| compound | case | method | remark | ΔE(upright or heaped − flat-lying) [eV] |
|---|---|---|---|---|
| Pt3 cluster adsorbed on clean RuO₂(110) | unreacted with the surface | r2SCAN+rVV10 | this method missed its lab check; the slab's magnetism may be an artefact | 0.50 |
| Sb5 cluster on Al(111) | unreacted with the surface | r2SCAN+rVV10 | this method missed its lab check | 0.39 |
| Mo_6/m-ZrO₂(-111) (clean surface) | unreacted with the surface | PBEsol | the same calculation in r2SCAN+rVV10 missed its lab check | -1.37 |
| 4-atom Zn cluster on the bare (001) surface of tetragonal, β-Mo₂N-type W₂N | unreacted with the surface | r2SCAN+rVV10 | this method missed its lab check; the program warned about an electronic state; the slab's magnetism may be an artefact; the surface is metastable, as it has a lower form | 1.77 |
| Nb_6 on single-layer MoSe₂ | unreacted with the surface | PBEsol | the same calculation in r2SCAN+rVV10 missed its lab check | -2.62 |
| Bi3 cluster adsorbed on clean NiAl(110) | unreacted with the surface | r2SCAN+rVV10 | this method missed its lab check | 3.43 |
| In_6 on single-layer MoTe₂ | unreacted with the surface | HSE06+D3(BJ)//r2SCAN+rVV10 | the same calculation in r2SCAN+rVV10 missed its lab check | 0.43 |
| cluster of 2 Zn atoms on the clean rutile TiO₂(110) surface | unreacted with the surface | rev-vdW-DF2 | the same calculation in r2SCAN+rVV10 missed its lab check; depends on the slab's thickness | 0.43 |
| 6-atom Nb cluster on clean Ge(100), p(2×2) asymmetric-dimer reconstruction | unreacted with the surface | HSE06+D3(BJ)//r2SCAN+rVV10 | the same calculation in r2SCAN+rVV10 missed its lab check; an atom lies within the surface; may include a change of the surface itself; a larger cell may hold a lower, longer shape; rests on an intact structure that is metastable against reacting with the surface; the flat form isn't level | -0.87 |
| a 4-atom In cluster on 4H-SiC(0001), with one H on each top Si atom | unreacted with the surface | rev-vdW-DF2 | the same calculation in r2SCAN+rVV10 missed its lab check; a larger cell may hold a lower, longer shape | 0.40 |
| Ru_5 on hydroxylated monoclinic HfO₂(-111) (2.3 terminal, 2.3 bridging OH per nm²) | unreacted with the surface | rev-vdW-DF2 | the same calculation in r2SCAN+rVV10 missed its lab check; rests on an intact structure that is metastable against reacting with the surface; the flat form isn't level | -0.94 |
| W_5 cluster on bare TiSi₂(001) with the C54 (Strukturbericht) structure | unreacted with the surface | PBEsol | the same calculation in r2SCAN+rVV10 missed its lab check; rests on an intact structure that is metastable against reacting with the surface; the thin slab distorts; the surface is metastable, as it has a lower form | -0.46 |
| Ir_4/m-WO₃(001) (clean surface) | unreacted with the surface | HSE06+D3(BJ)//r2SCAN+rVV10 | the same calculation in r2SCAN+rVV10 missed its lab check; the program warned about an electronic state | 0.70 |
| Sb_5 on TiN(111):F, with F in all sites of the next N layer | unreacted with the surface | RPBE | the same calculation in r2SCAN+rVV10 missed its lab check; an idealized termination | -0.94 |
| Sb_n cluster (n = 3) on silylated α-cristobalite SiO₂(101) (OSiMe3 coverage 2.4 nm⁻², OH coverage 2.4 nm⁻²) | unreacted with the surface | rev-vdW-DF2 | the same calculation in r2SCAN+rVV10 missed its lab check; may include a change of the surface itself; an atom lies within the surface; the flat form isn't level | -0.08 |
| a 6-atom Au cluster on bare InP(110) | unreacted with the surface | HSE06+D3(BJ)//r2SCAN+rVV10 | the same calculation in r2SCAN+rVV10 missed its lab check; rests on an intact structure that is metastable against reacting with the surface; the flat form isn't level | 0.26 |
| a 4-atom Sn cluster on bare TiC(100) | unreacted with the surface | r2SCAN+rVV10 | this method missed its lab check | 2.47 |
| cluster of 3 tin atoms on an octahedrally coordinated (1T) SnS₂ monolayer | unreacted with the surface | PBEsol | the same calculation in r2SCAN+rVV10 missed its lab check | 0.82 |
| Mg_5 supported on CH₃-passivated Si(111), every top-layer Si atom capped by a single CH₃ | unreacted with the surface | r2SCAN+rVV10 | this method missed its lab check; a larger cell may hold a lower, longer shape; the flat form may be barely stable, or a saddle | -0.60 |
| Mg4 cluster adsorbed on clean GaN(10-10) | unreacted with the surface | rev-vdW-DF2 | the same calculation in r2SCAN+rVV10 missed its lab check | 0.35 |
| Bi_5 on single-layer WS₂ | unreacted with the surface | rev-vdW-DF2 | the same calculation in r2SCAN+rVV10 missed its lab check | -0.93 |
| Bi5 cluster adsorbed on clean TaC(100) | unreacted with the surface | PBEsol | the same calculation in r2SCAN+rVV10 missed its lab check | -0.26 |
| Re_6/β-Si₃N₄(0001) (bare surface) | unreacted with the surface | r2SCAN+rVV10 | this method missed its lab check; the surface is metastable, as it has a lower form | -0.68 |
| Nb5 cluster on Ir(111) | unreacted with the surface | r2SCAN+rVV10 | this method missed its lab check; the program warned about an electronic state | 1.25 |